{"formula": "isolated neutral Ar–Y diatomic system", "case": "lowest state found, referenced to the free atoms", "xc": "scalar-relativistic MP2", "remark": "not checked against measurements", "interatomic potential at 1.4 Å [eV]": 32.20, "interatomic potential at 1.5 Å [eV]": 22.75, "interatomic potential at 1.6 Å [eV]": 16.11, "interatomic potential at 1.8 Å [eV]": 8.080, "interatomic potential at 2 Å [eV]": 4.063, "interatomic potential at 2.2 Å [eV]": 2.067}
{"formula": "isolated neutral Rh–In diatomic system", "case": "lowest state found, referenced to the free atoms", "xc": "scalar-relativistic LDA", "remark": "not checked against measurements", "interatomic potential at 1.4 Å [eV]": 39.23, "interatomic potential at 1.5 Å [eV]": 23.70, "interatomic potential at 1.6 Å [eV]": 13.52, "interatomic potential at 1.8 Å [eV]": 2.591, "interatomic potential at 2 Å [eV]": -1.831, "interatomic potential at 2.2 Å [eV]": -3.388}
{"formula": "isolated neutral Mo–Bi diatomic system", "case": "lowest state found, referenced to the free atoms", "xc": "scalar-relativistic PBE0", "remark": "not checked against measurements; lacks spin-orbit coupling, which matters here", "interatomic potential at 1.2 Å [eV]": 133.5, "interatomic potential at 1.3 Å [eV]": 90.28, "interatomic potential at 1.4 Å [eV]": 61.50, "interatomic potential at 1.5 Å [eV]": 41.74, "interatomic potential at 1.6 Å [eV]": 27.84, "interatomic potential at 1.8 Å [eV]": 11.10}
{"formula": "isolated neutral Mn–Tc diatomic system", "case": "lowest state found, referenced to the free atoms", "xc": "scalar-relativistic Hartree-Fock", "remark": "not checked against measurements", "interatomic potential at 0.6 Å [eV]": 983.9, "interatomic potential at 0.7 Å [eV]": 534.7, "interatomic potential at 0.8 Å [eV]": 298.8, "interatomic potential at 0.9 Å [eV]": 174.7, "interatomic potential at 1 Å [eV]": 106.2, "interatomic potential at 1.1 Å [eV]": 66.55}
{"formula": "isolated neutral K–Lu diatomic system", "case": "lowest state found, referenced to the free atoms", "xc": "scalar-relativistic r2SCAN", "remark": "not checked against measurements", "interatomic potential at 0.3 Å [eV]": 7806.0, "interatomic potential at 0.35 Å [eV]": 5200.3, "interatomic potential at 0.4 Å [eV]": 3584.8, "interatomic potential at 0.45 Å [eV]": 2508.6, "interatomic potential at 0.5 Å [eV]": 1787.4, "interatomic potential at 0.6 Å [eV]": 973.8}
{"formula": "an isolated pair of neutral Br and Sn atoms", "case": "lowest electronic state found, relative to the separate atoms", "xc": "scalar-relativistic CCSD(T)", "remark": "not checked against measurements", "interatomic potential at 0.4 Å [eV]": 5009.3, "interatomic potential at 0.45 Å [eV]": 3524.0, "interatomic potential at 0.5 Å [eV]": 2549.5, "interatomic potential at 0.6 Å [eV]": 1447.3, "interatomic potential at 0.7 Å [eV]": 875.0, "interatomic potential at 0.8 Å [eV]": 535.0}
{"formula": "isolated neutral Si–Ti diatomic system", "case": "lowest state found, referenced to the free atoms", "xc": "scalar-relativistic CCSD(T)", "remark": "not checked against measurements", "interatomic potential at 0.45 Å [eV]": 923.1, "interatomic potential at 0.5 Å [eV]": 685.7, "interatomic potential at 0.6 Å [eV]": 409.7, "interatomic potential at 0.7 Å [eV]": 266.6, "interatomic potential at 0.8 Å [eV]": 176.8, "interatomic potential at 1 Å [eV]": 70.88}
{"formula": "isolated neutral Rb–Tc diatomic system", "case": "lowest state found, referenced to the free atoms", "xc": "scalar-relativistic PBE0", "remark": "not checked against measurements", "interatomic potential at 0.8 Å [eV]": 485.8, "interatomic potential at 0.9 Å [eV]": 307.1, "interatomic potential at 1 Å [eV]": 194.9, "interatomic potential at 1.1 Å [eV]": 124.4, "interatomic potential at 1.2 Å [eV]": 80.29, "interatomic potential at 1.3 Å [eV]": 52.57}
{"formula": "an isolated pair of neutral Al and P atoms", "case": "lowest electronic state found, relative to the separate atoms", "xc": "scalar-relativistic LDA", "remark": "not checked against measurements", "interatomic potential at 1.5 Å [eV]": 4.228, "interatomic potential at 1.6 Å [eV]": 1.361, "interatomic potential at 1.8 Å [eV]": -1.647, "interatomic potential at 2 Å [eV]": -2.708}
{"formula": "isolated neutral Sc–Ag diatomic system", "case": "lowest state found, referenced to the free atoms", "xc": "scalar-relativistic MP2", "remark": "not checked against measurements", "interatomic potential at 0.3 Å [eV]": 6735.1, "interatomic potential at 0.35 Å [eV]": 4523.1, "interatomic potential at 0.4 Å [eV]": 3166.7, "interatomic potential at 0.45 Å [eV]": 2288.4, "interatomic potential at 0.5 Å [eV]": 1696.9, "interatomic potential at 0.6 Å [eV]": 979.0}
{"formula": "an isolated pair of neutral Br and Kr atoms", "case": "lowest electronic state found, relative to the separate atoms", "xc": "scalar-relativistic LDA", "remark": "not checked against measurements", "interatomic potential at 2.2 Å [eV]": 1.393, "interatomic potential at 2.4 Å [eV]": 0.333, "interatomic potential at 2.6 Å [eV]": -0.108, "interatomic potential at 2.8 Å [eV]": -0.248, "interatomic potential at 3 Å [eV]": -0.256}
{"formula": "Xe + Xe system (two neutral atoms in free space)", "case": "lowest state found, referenced to the free atoms", "xc": "scalar-relativistic r2SCAN", "remark": "this method missed its lab check on noble gases' repulsion below 80 eV", "interatomic potential at 2.4 Å [eV]": 5.901, "interatomic potential at 2.6 Å [eV]": 3.367, "interatomic potential at 2.8 Å [eV]": 1.887, "interatomic potential at 3 Å [eV]": 1.033, "interatomic potential at 3.25 Å [eV]": 0.464, "interatomic potential at 3.5 Å [eV]": 0.194}
{"formula": "isolated neutral Sn–Ta diatomic system", "case": "lowest state found, referenced to the free atoms", "xc": "scalar-relativistic MP2", "remark": "not checked against measurements; lacks spin-orbit coupling, which matters here", "interatomic potential at 1.1 Å [eV]": 178.7, "interatomic potential at 1.2 Å [eV]": 117.0, "interatomic potential at 1.3 Å [eV]": 76.72, "interatomic potential at 1.4 Å [eV]": 50.28, "interatomic potential at 1.5 Å [eV]": 32.89, "interatomic potential at 1.8 Å [eV]": 7.811}
{"formula": "isolated neutral Ge–In diatomic system", "case": "lowest state found, referenced to the free atoms", "xc": "scalar-relativistic LDA", "remark": "not checked against measurements", "interatomic potential at 0.3 Å [eV]": 9559.9, "interatomic potential at 0.35 Å [eV]": 6413.6, "interatomic potential at 0.4 Å [eV]": 4517.0, "interatomic potential at 0.5 Å [eV]": 2285.5, "interatomic potential at 0.6 Å [eV]": 1244.3, "interatomic potential at 0.7 Å [eV]": 736.5}
{"formula": "isolated neutral Zr–Pt diatomic system", "case": "lowest state found, referenced to the free atoms", "xc": "scalar-relativistic r2SCAN", "remark": "not checked against measurements", "interatomic potential at 0.35 Å [eV]": 10491.9, "interatomic potential at 0.4 Å [eV]": 7216.1, "interatomic potential at 0.45 Å [eV]": 5049.9, "interatomic potential at 0.5 Å [eV]": 3575.5, "interatomic potential at 0.6 Å [eV]": 1923.6, "interatomic potential at 0.7 Å [eV]": 1112.9}
{"formula": "an isolated pair of neutral S and Sn atoms", "case": "lowest electronic state found, relative to the separate atoms", "xc": "scalar-relativistic MP2", "remark": "not checked against measurements", "interatomic potential at 1.2 Å [eV]": 53.51, "interatomic potential at 1.3 Å [eV]": 34.49, "interatomic potential at 1.4 Å [eV]": 21.17, "interatomic potential at 1.5 Å [eV]": 11.84, "interatomic potential at 1.6 Å [eV]": 5.409, "interatomic potential at 1.8 Å [eV]": -1.731}
{"formula": "isolated neutral Y–La diatomic system", "case": "lowest state found, referenced to the free atoms", "xc": "scalar-relativistic PBE0", "remark": "not checked against measurements", "interatomic potential at 0.8 Å [eV]": 622.0, "interatomic potential at 0.9 Å [eV]": 399.7, "interatomic potential at 1 Å [eV]": 266.0, "interatomic potential at 1.1 Å [eV]": 179.8, "interatomic potential at 1.2 Å [eV]": 121.4, "interatomic potential at 1.3 Å [eV]": 82.60}
{"formula": "an isolated pair of neutral F and W atoms", "case": "lowest electronic state found, relative to the separate atoms", "xc": "scalar-relativistic LDA", "remark": "not checked against measurements", "interatomic potential at 0.5 Å [eV]": 961.5, "interatomic potential at 0.6 Å [eV]": 518.7, "interatomic potential at 0.7 Å [eV]": 285.1}
{"formula": "isolated neutral In–Re diatomic system", "case": "lowest state found, referenced to the free atoms", "xc": "scalar-relativistic CCSD(T)", "remark": "not checked against measurements", "interatomic potential at 1 Å [eV]": 282.0}
{"formula": "isolated neutral Li–Te diatomic system", "case": "lowest state found, referenced to the free atoms", "xc": "scalar-relativistic r2SCAN", "remark": "not checked against measurements", "interatomic potential at 0.8 Å [eV]": 85.18, "interatomic potential at 0.9 Å [eV]": 54.43, "interatomic potential at 1 Å [eV]": 35.88, "interatomic potential at 1.1 Å [eV]": 24.30, "interatomic potential at 1.2 Å [eV]": 16.66, "interatomic potential at 1.3 Å [eV]": 11.34}
{"formula": "an isolated pair of neutral He and Sr atoms", "case": "lowest electronic state found, relative to the separate atoms", "xc": "scalar-relativistic LDA", "remark": "not checked against measurements", "interatomic potential at 2.2 Å [eV]": 0.507, "interatomic potential at 2.4 Å [eV]": 0.346, "interatomic potential at 2.6 Å [eV]": 0.242, "interatomic potential at 2.8 Å [eV]": 0.167, "interatomic potential at 3 Å [eV]": 0.111, "interatomic potential at 3.25 Å [eV]": 0.062}
{"formula": "isolated neutral Ar–Au diatomic system", "case": "lowest state found, referenced to the free atoms", "xc": "scalar-relativistic Hartree-Fock", "remark": "not checked against measurements", "interatomic potential at 1.3 Å [eV]": 44.81, "interatomic potential at 1.4 Å [eV]": 30.14, "interatomic potential at 1.5 Å [eV]": 20.30, "interatomic potential at 1.6 Å [eV]": 13.72, "interatomic potential at 1.8 Å [eV]": 6.432, "interatomic potential at 2 Å [eV]": 3.212}
{"formula": "isolated neutral Zn–Y diatomic system", "case": "lowest state found, referenced to the free atoms", "xc": "scalar-relativistic MP2", "remark": "not checked against measurements", "interatomic potential at 1.5 Å [eV]": 17.37, "interatomic potential at 1.6 Å [eV]": 12.24, "interatomic potential at 2 Å [eV]": 3.180, "interatomic potential at 2.2 Å [eV]": 1.613, "interatomic potential at 2.6 Å [eV]": 0.274, "interatomic potential at 2.8 Å [eV]": -0.016}
{"formula": "isolated neutral Kr–Ru diatomic system", "case": "lowest state found, referenced to the free atoms", "xc": "scalar-relativistic r2SCAN", "remark": "not checked against measurements", "interatomic potential at 2.4 Å [eV]": 0.702, "interatomic potential at 2.6 Å [eV]": 0.306, "interatomic potential at 2.8 Å [eV]": 0.127, "interatomic potential at 3 Å [eV]": 0.044, "interatomic potential at 3.25 Å [eV]": 0.000}